Calculations on tantalum monoarsenide (No. 109) with HSE06 with spin-orbit coupling yield an abs(E_node − E_F) for the nearest Weyl or Dirac node (HSE06) of 0.01 eV, a Δk_W of the Weyl points nearest E_F (HSE06) of 0.056 Å⁻¹, a HSE06 minimum energy gap on a sphere centered on the Weyl/Dirac point nearest E_F of 0.038 eV and a log10 conduction-band electron density (cm⁻³, HSE06, T = 300 K) of 19.5.